Simulation summary

| crystal | system | functional | remark | result |
|---|---|---|---|---|
| amorphous In-Ga-Zn-O (In:Ga:Zn = 2:1:2) | In atom (bonded to 5 O; 3.48 Å from the defect) at an O vacancy (charge +2; the missing O was bonded to 2 Ga and 1 Zn; nearest metals Zn at 2.1 Å, Ga at 2.3 Å, Ga at 2.8 Å, Zn at 3.1 Å and In at 3.1 Å) | DFT-r2SCAN | such values missed their lab check, which had only other elements; a learned potential made the glass | QCC C_Q for In-115 -176 MHz; quadrupole asymmetry parameter η 0.83 |
| low-density amorphous InGaZnO4 (4.75 g/cm³) | In atom (bonded to 6 O at 2.07 to 2.57 Å), sample 7, generated by quenching, no defect introduced | DFT-r2SCAN | such values missed their lab check, which had only other elements; a learned potential made the glass | QCC C_Q for In-115 237 MHz; quadrupole asymmetry parameter η 0.71 |
| amorphous In2O3 | In atom (bonded to 5 O at 2.03 to 2.29 Å), sample 2, generated by quenching, no defect introduced | r2SCAN with semicore states | such values missed their lab check, which had only other elements; a learned potential made the glass | QCC C_Q for In-115 294 MHz |
| amorphous In-Ga-Zn-O (In:Ga:Zn = 2:1:1) | In atom (bonded to 5 O at 2.09 to 2.17 Å), sample 1, generated by quenching, no defect introduced | HSE06 on r2SCAN geometries | such values missed their lab check, which had only other elements; a learned potential made the glass | QCC C_Q for In-115 379 MHz |
| amorphous In-Ga-Zn-O (In:Ga:Zn = 4:2:3) | In atom (bonded to 5 O at 2.03 to 2.31 Å), sample 4, generated by quenching, no defect introduced | r2SCAN with semicore states | such values missed their lab check, which had only other elements; a learned potential made the glass | QCC C_Q for In-115 247 MHz |
| amorphous In-Ga-Zn-O (In:Ga:Zn = 1:1:2) | In atom (bonded to 4 O; to 5 O without the defect; 2.82 Å from the defect) at an O vacancy (charge +2; the missing O was bonded to 3 In and 1 Zn; nearest metals In at 2.1 Å, In at 2.2 Å, Zn at 2.4 Å, In at 2.8 Å and Zn at 3.5 Å) | DFT-r2SCAN | such values missed their lab check, which had only other elements; a learned potential made the glass; includes a lasting rearrangement of the glass | QCC C_Q for In-115 -388 MHz; quadrupole asymmetry parameter η 0.54 |
| amorphous In-Ga-Zn-O (In:Ga:Zn = 5:1:3) | In atom (bonded to 5 O at 2.06 to 2.28 Å), sample 3, generated by quenching, no defect introduced | HSE06 on r2SCAN geometries | such values missed their lab check, which had only other elements; a learned potential made the glass | QCC C_Q for In-115 -223 MHz |
| non-crystalline In-Ga oxide of metal composition In:Ga = 2:1 | In atom (with a share of the trapped electrons; neighbours O at 2.07, 2.13, 2.17 and 2.34 Å; nearest metal Ga at 2.88 Å; 1.51 Å from the defect) at an O vacancy (charge 0; the missing O was bonded to 2 In and 1 Ga; nearest metals In at 1.5 Å, In at 1.8 Å, Ga at 1.9 Å, Ga at 3.5 Å and In at 3.6 Å) | HSE06 on r2SCAN geometries | such values missed their lab check, which had only other elements; a learned potential made the glass; the sign means little, as η is near 1 | QCC C_Q for In-115 -208 MHz; quadrupole asymmetry parameter η 0.89 |
| amorphous In-Ga-Zn-O (In:Ga:Zn = 2:1:3) | In atom (with a share of the trapped electrons; neighbours O at 2.09, 2.16, 2.29 and 2.58 Å; nearest metal In at 2.76 Å; 2.74 Å from the defect) at an O vacancy holding one H (charge -1; as H on metal; the missing O was bonded to 1 In and 2 Zn; nearest metals Zn at 1.9 Å, Zn at 2.2 Å, In at 2.4 Å, In at 2.8 Å and Zn at 3.1 Å) | LAK on r2SCAN geometries | such values missed their lab check, which had only other elements; a learned potential made the glass; it may ionize in a larger cell; metals trap two of the electrons, and in HSE06 such forms are almost never as stable as charge +1 | QCC C_Q for In-115 335 MHz; quadrupole asymmetry parameter η 0.83 |
| amorphous In-Ga-Zn-O (In:Ga:Zn = 10:1:1) | In atom (bonded to 5 O; 3.47 Å from the defect) at an O vacancy (charge +2; the missing O was bonded to 3 In; nearest metals In at 2.3 Å, In at 2.5 Å, In at 3.0 Å, In at 3.2 Å and In at 3.5 Å) | HSE06 on r2SCAN geometries | such values missed their lab check, which had only other elements; a learned potential made the glass; the sign means little, as η is near 1 | QCC C_Q for In-115 -317 MHz |
| amorphous In-Ga-Zn oxide (In:Ga:Zn = 1:3:6) | In atom (bonded to 5 O; 2.89 Å from the defect) at an O vacancy holding two H (charge 0; as two H on metals; the missing O was bonded to 1 Ga and 3 Zn; nearest metals Zn at 2.0 Å, Zn at 2.1 Å, Ga at 2.6 Å, Zn at 2.8 Å and Zn at 3.3 Å) | LAK on r2SCAN geometries | such values missed their lab check, which had only other elements; a learned potential made the glass | QCC C_Q for In-115 -234 MHz |
| amorphous In-Ga-Zn-O (In:Ga:Zn = 4:1:1) | In atom (bonded to 6 O at 2.08 to 2.44 Å), sample 4, generated by quenching, no defect introduced | HSE06 on r2SCAN geometries | such values missed their lab check, which had only other elements; a learned potential made the glass; the sign means little, as η is near 1 | QCC C_Q for In-115 199 MHz |
| amorphous In-Zn oxide (In:Zn = 1:3) | In atom (bonded to 6 O; 3.65 Å from the defect) at interstitial H (charge -1; as a hydroxyl; nearest metals Zn at 2.3 Å, Zn at 2.5 Å, Zn at 2.6 Å, In at 2.7 Å and Zn at 3.0 Å) | DFT-r2SCAN | such values missed their lab check, which had only other elements; a learned potential made the glass; it may ionize in a larger cell; metals trap two of the electrons, and in HSE06 such forms are almost never as stable as charge +1 | QCC C_Q for In-115 190 MHz; quadrupole asymmetry parameter η 0.58 |
| non-crystalline In-Zn oxide of metal composition In:Zn = 1:2 | In atom (with a share of the trapped electrons; neighbours O at 2.13, 2.25, 2.28 and 2.32 Å; nearest metal Zn at 2.62 Å; 4.24 Å from the defect) at interstitial H (charge -1; as a hydroxyl; nearest metals Zn at 2.5 Å, Zn at 2.5 Å, Zn at 2.6 Å, Zn at 2.6 Å and In at 2.7 Å) | DFT-r2SCAN | such values missed their lab check, which had only other elements; a learned potential made the glass; it may ionize in a larger cell; metals trap two of the electrons, and in HSE06 such forms are almost never as stable as charge +1 | QCC C_Q for In-115 -352 MHz; quadrupole asymmetry parameter η 0.22 |
| amorphous In-Ga-Zn-O (In:Ga:Zn = 3:1:2) | In atom (bonded to 5 O; 3.99 Å from the defect) at an O vacancy holding one H (charge +1; as H on metal; the missing O was bonded to 1 In, 1 Ga and 2 Zn; nearest metals Zn at 2.0 Å, Zn at 2.0 Å, In at 2.5 Å, Ga at 2.9 Å and Ga at 3.2 Å) | DFT-r2SCAN | such values missed their lab check, which had only other elements; a learned potential made the glass | QCC C_Q for In-115 181 MHz; quadrupole asymmetry parameter η 0.50 |
| non-crystalline In-Zn oxide of metal composition In:Zn = 1:1 | In atom (bonded to 6 O at 2.14 to 2.32 Å), sample 1, generated by quenching, no defect introduced | r2SCAN with semicore states | such values missed their lab check, which had only other elements; a learned potential made the glass | QCC C_Q for In-115 -27 MHz |
| amorphous In-Ga-Zn oxide (In:Ga:Zn = 3:1:1) | In atom (bonded to 6 O at 2.11 to 2.37 Å), defect-free, quenched sample 4 | LAK on r2SCAN geometries | such values missed their lab check, which had only other elements; a learned potential made the glass | QCC C_Q for In-115 162 MHz |
| amorphous In-Zn oxide (In:Zn = 1:5) | In atom (bonded to 5 O; to 6 O without the defect; 2.51 Å from the defect) (the higher in coupling of 2 such) at an O vacancy (charge +2; the missing O was bonded to 3 In and 2 Zn; nearest metals In at 2.5 Å, In at 2.5 Å, Zn at 2.5 Å, In at 2.6 Å and Zn at 2.7 Å) | LAK on r2SCAN geometries | such values missed their lab check, which had only other elements; a learned potential made the glass | QCC C_Q for In-115 179 MHz |
| amorphous In-Ga-Zn-O (In:Ga:Zn = 3:2:1) | In atom (bonded to 5 O; 3.53 Å from the defect) at an O vacancy (charge +2; the missing O was bonded to 2 In, 1 Ga and 1 Zn; nearest metals Zn at 2.5 Å, In at 2.8 Å, Ga at 2.8 Å, In at 3.3 Å and In at 3.5 Å) | HSE06 on r2SCAN geometries | such values missed their lab check, which had only other elements; a learned potential made the glass; includes a lasting rearrangement of the glass; the sign means little, as η is near 1 | QCC C_Q for In-115 167 MHz |
| amorphous In-Ga-Zn-O (In:Ga:Zn = 5:1:6) | In atom (bonded to 5 O at 2.05 to 2.44 Å), sample 2, generated by quenching, no defect introduced | HSE06 on r2SCAN geometries | such values missed their lab check, which had only other elements; a learned potential made the glass | QCC C_Q for In-115 269 MHz |
| non-crystalline In-Ga oxide of metal composition In:Ga = 1:1 | In atom (bonded to 5 O; to 6 O without the defect; 3.77 Å from the defect) at an O vacancy holding one H (charge -1; as H on metal; the missing O was bonded to 1 In and 2 Ga; nearest metals In at 1.5 Å, Ga at 1.7 Å, Ga at 2.7 Å, Ga at 3.5 Å and In at 3.7 Å) | HSE06 on r2SCAN geometries | such values missed their lab check, which had only other elements; a learned potential made the glass; metals trap two of the electrons, and in HSE06 such forms are almost never as stable as charge +1; the sign means little, as η is near 1 | QCC C_Q for In-115 -243 MHz |
| amorphous In-Ga-Zn-O (In:Ga:Zn = 1:1:4) | In atom (bonded to 5 O; 3.77 Å from the defect) at an O vacancy (charge +2; the missing O was bonded to 1 In, 1 Ga and 1 Zn; nearest metals Ga at 1.9 Å, In at 2.1 Å, Zn at 2.3 Å, Zn at 3.2 Å and Zn at 3.3 Å) | DFT-r2SCAN | such values missed their lab check, which had only other elements; a learned potential made the glass; includes a lasting rearrangement of the glass | QCC C_Q for In-115 199 MHz; quadrupole asymmetry parameter η 0.41 |
| amorphous In-Ga oxide (In:Ga = 3:1) | In atom (bonded to 5 O and 1 H; to 6 O without the defect; 2.07 Å from the defect) at an O vacancy holding two H (charge 0; as two H on metals; the missing O was bonded to 2 In and 2 Ga; nearest metals Ga at 2.1 Å, In at 2.1 Å, Ga at 2.2 Å, In at 2.5 Å and Ga at 3.3 Å) | LAK on r2SCAN geometries | such values missed their lab check, which had only other elements; a learned potential made the glass; the sign means little, as η is near 1 | QCC C_Q for In-115 -211 MHz |
| amorphous In-Ga-Zn-O (In:Ga:Zn = 2:2:1) | In atom (bonded to 6 O at 2.06 to 2.43 Å), sample 6, generated by quenching, no defect introduced | HSE06 on r2SCAN geometries | such values missed their lab check, which had only other elements; a learned potential made the glass | QCC C_Q for In-115 -292 MHz |